Simulation summary

Fe<sub>2</sub>GaSi (space group P4/mmm, #123)
functional: HSE06
remark: doubtful: the run may have ended in a false, metastable or unconverged electronic or spin state
max. atomic spin moment m<sub>s</sub>: 0.038 Bohr magnetons

AgNCO (space group P21/m), Ta substituting for Ag, 1 in 8
functional: r²SCAN+D3(BJ)
remark: doubtful
max. atomic spin moment m<sub>s</sub>: 0.725 Bohr magnetons

Y2MnS4 (space group Fd-3m)
functional: PBEsol
max. atomic spin moment m<sub>s</sub>: 4.220 Bohr magnetons

C15 PuIr<sub>2</sub>, neutral antisite Ir on the Pu sublattice (Ir<sub>Pu</sub>), 24-atom cell
functional: PBEsol
max. atomic spin moment m<sub>s</sub>: 4.647 Bohr magnetons

CrAg8 (space group I4/mmm), (001) surface, 8.1 Å film
functional: LDA
max. atomic spin moment m<sub>s</sub>: 4.445 Bohr magnetons

NaTi<sub>2</sub>Cl<sub>6</sub> (space group P-31m, #162), neutral O in an interstitial position (O<sub>i</sub>), 27-atom cell
functional: PBEsol
remark: doubtful: two programs disagree under PBEsol
max. atomic spin moment m<sub>s</sub>: 1.125 Bohr magnetons

Mn<sub>2</sub>CoAl (space group F-43m, #216)
functional: N12
remark: doubtful: the moment doesn't fit the electron count, so bands are partly filled on this k-mesh
max. atomic spin moment m<sub>s</sub>: 2.491 Bohr magnetons

NiAlS<sub>2</sub> (110) surface (space group I-42d, #122), 3.7 Å film
functional: r²SCAN
max. atomic spin moment m<sub>s</sub>: 0.861 Bohr magnetons